When dissolved Ru in Ni3Si [Pm-3m] (rich limits set by the pure elements or spontaneous vacancies, ignoring other compounds) is calculated with PBEsol on r2SCAN geometries (remark: the same calculation in r2SCAN missed its lab check; this route is in doubt), the activation energy for Ni-vacancy-mediated diffusion at equilibrium under Ni-rich conditions, referenced to the most stable site is 2.82 eV and the Si-rich equilibrium activation enthalpy of diffusion via V_Ni, with its most stable site as the zero of energy is 2.11 eV.